First-principles data

OFR2 predicts that Au2ZnGeS4 in I-4 has a formation energy from the elements of -0.3 eV per atom.
rVV10 predicts that Bi2AsP5S12 in Pm has a formation energy from the elements of -0.2 eV per atom.
r²SCAN+rVV10+SOC gives IrPdCuGa in F-43m a formation energy from the elements of -0.3 eV per atom.
mBEEF gives LuAl3O6 in R3 a formation energy from the elements of -3.4 eV per atom.
HSE06 predicts that ZrHfNbN3 in P3m1 has a formation energy from the elements of -1.6 eV per atom.
LDA predicts that Ba2Sc2O5 in C2/m (remark: doubtful: it includes the strain energy of another functional's geometry) has a formation energy from the elements of -3.5 eV per atom.
RPA@r²SCAN predicts that TiIrRhGa in F-43m has a formation energy from the elements of -0.8 eV per atom.
PBEsol predicts that KHBr2 in I4/mcm has a formation energy from the elements of -1.2 eV per atom.
HSE06 gives Zn4GaSi in Pmmm (remark: doubtful: it includes the strain energy of another functional's geometry) a formation energy from the elements of 0.2 eV per atom.
r²SCAN gives RhPt2 in P-3m1 a formation energy from the elements of 0.0 eV per atom.
SCAN predicts that Sc2GeSe4 in R-3m (remark: doubtful: it includes the strain energy of another functional's geometry) has a formation energy from the elements of -0.7 eV per atom.
r²SCAN predicts that Cd4MgSe2Te3 in Imm2 has a formation energy from the elements of -0.7 eV per atom.
r²SCAN predicts that BaSr3Au4Sn2 in C2 has a formation energy from the elements of -0.8 eV per atom.
LDA predicts that Rh8CoNi in P2/m (remark: doubtful: it includes the strain energy of another functional's geometry) has a formation energy from the elements of 0.0 eV per atom.
LDA gives Pb3P4 in P-43m (remark: doubtful: it includes the strain energy of another functional's geometry) a formation energy from the elements of 0.4 eV per atom.
r²SCAN+rVV10 predicts that BaAl2S2Se2 in Cccm (remark: doubtful: it includes the strain energy of another functional's geometry) has a formation energy from the elements of -1.6 eV per atom.